formula & case & method & remark & thermochemical onset at 0 K [eV] \\
\hline
SeCl⁺ + SH + 2e⁻ channel in electron ionization of gas-phase SeCl(SH) & - & r²SCAN-D4//ωB97X-D3(BJ) & not checked against measurements & 11.65 \\
electron-impact fragmentation of SnCl(NH$_2$)$_3$ gas into the positive ion SnCl(NH$_2$)$_2$⁺ and the negative ion NH$_2$⁻ & - & PBE0-D3(BJ)//ωB97X-D3(BJ) & not checked against measurements & 9.72 \\
gas-phase dissociative electron attachment e⁻ + SiMe2Cl → SiMe2 + Cl⁻ & - & ωB97M-V//ωB97X-D3(BJ) & not checked against measurements & 0.11 \\
gas-phase dissociative ionization e⁻ + Zn(tBu) → Zn⁺ + tBu + 2 e⁻ & - & ωB97M-V//ωB97X-D3(BJ) & not checked against measurements & 9.63 \\
gas-phase dissociative electron attachment e⁻ + nBuSH → CH3CH2CH2CH2S + H⁻ & parent molecule: 1-butanethiol & B2GP-PLYP-D3(BJ)//ωB97X-D3(BJ) & not checked against measurements & 3.05 \\
the gas-phase dissociative electron attachment e⁻ + Ga(OAc)2 → Ga(OAc)⁻ + OAc & - & PBE0-D3(BJ)//ωB97X-D3(BJ) & not checked against measurements & 2.12 \\
gas-phase ion-pair formation e⁻ + SiMe2(OtBu) → SiMe(OtBu)⁺ + CH3⁻ + e⁻ & - & r²SCAN-D4//ωB97X-D3(BJ) & not checked against measurements & 9.74 \\
gas-phase dissociative electron attachment e⁻ + HfCl3(SMe) → HfCl3 + SMe⁻ & - & PBE0-D3(BJ)//ωB97X-D3(BJ) & not checked against measurements & 2.13 \\